Simulation summary

formula, space group, system, method, remark, result
cubic LiCu2Si, "Fm-3m, No. 225", at the r2SCAN equilibrium geometry, DFT-PBEsol, -, product ρλ of resistivity and mean free path (constant mean free path) 9.07 ×10⁻¹⁶ Ω m²
the gas-phase reaction Hf(NMe2)4(AsH3) → Hf(NMe2)4 + AsH3, -, -, CCSD(T)//PBE0-D3(BJ), not checked against measurements; a ligand is only loosely held, bond dissociation enthalpy at 298 K 15.1 kJ/mol
cyclo[CCHCHCHCH] adsorbed on Si-terminated C49-TiSi2(021) (axes a < c < b), -, -, rev-vdW-DF2, this method missed its lab check, formation energy (against CH4(g) and H2(g)) 5.45 eV
gas-phase dissociation VEtCl3⁻ → VCl3 + C2H5⁻, -, -, ωB97M-V//ωB97X-D3(BJ), not checked against measurements, dissociation energy at 0 K 5.28 eV
CH3NC(CH3)N adsorbed on the Cu (111) facet, -, -, optB88-vdW//rev-vdW-DF2, the same calculation in rev-vdW-DF2 missed its lab check, "formation energy (against CH4(g), NH3(g) and H2(g)) 3.44 eV"
monoclinic PdP2, "C2/c, No. 15", -, optB88-vdW//rev-vdW-DF2, not checked against measurements; counts from a falsely ferromagnetic state of an element, harmonic free energy of formation at 200 °C (from solid Pd and black phosphorus) -0.412 eV/atom; harmonic free energy of formation at 300 °C (from solid Pd and black phosphorus) -0.407 eV/atom; harmonic free energy of formation at 400 °C (from solid Pd and black phosphorus) -0.403 eV/atom
rhombohedral Al2O3, "R-3c, No. 167", "corundum prototype, shear system (01-12)[0-111], all other strains free to relax", HSE06 on r2SCAN geometries, on a coarse k-mesh that may miss the band edges, band gap (at r2SCAN's highest stress) 7.08 eV
cubic GaP, "F-43m, No. 216", "V_P at the (111) ISF, charge state +1", PBEsol on rescaled r2SCAN geometries (VASP), not checked against measurements; a lower structure may be missing; uncertain by about 0.005 eV from the potential step across the fault, "segregation energy (on the site nearest the fault plane, negative if bound, from the side of the polar fault on which the guest's energy is lower) -0.079 eV"
"(K, Ta) co-doped Ruddlesden-Popper Sr2TiO4 (2 K on Sr sites and 2 Ta on Ti sites per 4 formula units)", -, "lowest arrangement found, stress-free, space group P4mm, the ideal Ruddlesden-Popper cell's axes a ≤ b", PBEsol on r2SCAN+rVV10 geometries, not checked against measurements, mean Born effective charge of Sr along a 2.40 e; mean Born effective charge of Sr along b 2.40 e; mean Born effective charge of Sr along c 2.59 e; mean Born effective charge of K along a 1.11 e; mean Born effective charge of K along b 1.11 e; mean Born effective charge of K along c 1.45 e
[Bi(C6H4O2)(H2O)3]⁺(aq), -, "roughly square pyramidal, singlet, ligand bound by 2 phenolic O; ligand, in any protonation state: catecholate", ωB97M-V/SMD//B3LYP-D4 with 12 explicit outer waters, -, total intrinsic atomic orbital charge on the outer waters 0.20 e
polar orthorhombic (Pca21) Hf0.5Zr0.5O2 with Ti on 6.25% of the cation sites, -, "in-plane cell vectors of the polar phase's (111) plane scaled by +1% biaxial strain, own orientation of lowest energy, one special quasi-random Hf15Zr15Ti2O64 cell", HSE06 on r2SCAN+rVV10 geometries, not checked against measurements, computed band gap (counting any defect levels) 4.7 eV
"NH2/NH-terminated amorphous Si3N4 (4.3 NH2/nm², 4.3 NH/nm²)", -, "bis(ethylcyclopentadienyl)ruthenium adsorbed on a full inhibitor layer of pivalic acid (bound by tBuCOOH + NH2* → C5H9O2* + NH3; 3.4 per nm²), less one molecule per cell,, surface cell area 1.16 nm², p = 10 Pa", transition-state theory on ωB97M-V//r2SCAN+rVV10, not checked against measurements; one patch of a glass that a learned potential made; the slab has a lower form; with estimated vibrations, "log10 of the equilibrium fractional coverage by the intact molecule, ignoring reactions (250 °C) -5.4"
cubic Ni3Si, "Pm-3m, No. 221", 0.2 atomic percent excess silicon, RPBE + dilute-defect thermodynamics, the same calculation in r2SCAN missed its lab check on diffusion in compounds; uses lower magnetic states in which it wasn't relaxed, "effective activation energy at 300 °C of diffusion by the Ni vacancy, formation plus migration 2.04 eV; effective activation energy at 300 °C of diffusion by the Si vacancy, formation plus migration 4.69 eV; effective activation energy at 300 °C of diffusion by the Ni antisite-vacancy pair, formation plus migration 6.39 eV; effective activation energy at 300 °C of diffusion by the Si antisite-vacancy pair, formation plus migration 1.90 eV; effective activation energy at 300 °C of diffusion by the divacancy, formation plus migration 4.46 eV; effective activation energy at 300 °C of diffusion by the Ni interstitial, formation plus migration 3.50 eV"
"cerium-doped HfO2, monoclinic P21/c polymorph, 12.5% cation-site doping", -, "zero stress, one Hf28Ce4O64 special quasirandom structure (SQS)", r2SCAN+rVV10, -, density 9.658 g/cm³; effective polar phonon frequency 329 cm-1
"Si(100)-2×1 surface saturated with H–Si–Si–OH dimers, all oriented the same way within a row", -, "surface O atom (bonded to H and Si, and to Hf of the adsorbate; level with the adsorbate-free surface's top heavy atom; one of 2 alike) beside intact adsorbed HfF4, adsorbate coverage of 0.85 per nm²", r2SCAN on r2SCAN+rVV10 geometries, -, "Bader charge of O (ground state) -1.44 e; Bader charge of O (with the core hole, counting its charge) -0.94 e; range of the initial-state O 1s shifts over the like atoms (highest less lowest) 0.05 eV"
"SiMe3Cl adsorbed on aminated monoclinic HfO2(001), with 3.8 bridging NH2 and 3.8 bridging OH per nm²", -, "coverage 0.95 × 10¹⁴ cm⁻², molecular state", RPA@PBEsol//r2SCAN+rVV10, "not checked against measurements; the surface is metastable, as it has a lower form; at best metastable, as a reacted form is lower in r2SCAN+rVV10", adsorption energy (negative if bound) -0.36 eV
reaction Si3H8* + Cl* → SiH3SiH2SiH2* + HCl* on Ni/Si-terminated NiSi(010) (axes b < a < c), -, -, r2SCAN+rVV10//rev-vdW-DF2, not checked against measurements; an adsorbate has partly split, reaction energy (each species adsorbed separately) 1.08 eV
a-In-Zn-O (cation ratio In:Zn = 1:3), -, "In atom (bonded to 5 O at 2.07 to 2.39 Å), pristine, quenched model 2", HSE06 on r2SCAN geometries, "such values missed their lab check, which had only other elements; a learned potential made the glass", quadrupole coupling C_Q of ¹¹⁵In 320 MHz
gas-phase dissociative ionization e⁻ + Mo(NtBu)F2 → MoF2 + NtBu⁺ (rearranged) + 2 e⁻, -, -, B2GP-PLYP-D3(BJ)//ωB97X-D3(BJ), not checked against measurements, thermochemical threshold energy at 0 K 11.18 eV
gas-phase reaction P(OMe)3 + NH3 → P(NH2)(OMe)2 + MeOH, -, -, ωB97M(2)//PBE0-D3(BJ), not checked against measurements, reaction enthalpy at 298 K 38.3 kJ/mol
zinc-blende BP, F-43m, interstitial Mo, DD-RSH-CAM, a lower state may be missing; this method missed its lab check, lowest stable charge 0.00 e
α-quartz SiO2(0001) with 9.7 geminal silanols per nm², -, "ordered monolayer of the silanetriol C4H12O3Si (O-H* + R-Si(OH)3 → O-Si(OH)2R* + H2O, R = butyl), 3.25 molecules per nm², 2 per cell", BEEF-vdW on rev-vdW-DF2 geometries, not checked against measurements; the silanes aren't cross-linked; includes a rearrangement of the surface, "reaction energy per molecule (from the uncoated surface and the gas, negative if favourable) -0.44 eV"
porous organosilicate glass (SiCOH) with two methyl groups to three Si (modelled as Si27C18O45H54), -, "one Cl2 molecule, at one cell's bottleneck, centred 2.9 Å from the nearest atom of the undisturbed glass, closest contact Cl to H 3.04 Å", PBE0-D3(BJ) on r2SCAN+rVV10 geometries, "not checked against measurements; the glass is a bond-switching model; for the intact gas, which may also react with the glass; what the saddle joins is unconfirmed; one of the path's saddles is unconfirmed, so the barrier may be too low; the top is approximate, as no saddle converged", "barrier to permeation (highest point of the easiest path through the glass, relative to the free gas) -0.28 eV; barrier to diffusion (highest point of the easiest path through the glass, relative to the lowest site) 0.13 eV"
fragmentation of gaseous InCl(NH2)2⁺ to In(NH2)2⁺ and a neutral Cl atom, -, -, ωB97M-V//ωB97X-D3(BJ), not checked against measurements, dissociation energy at 0 K 1.80 eV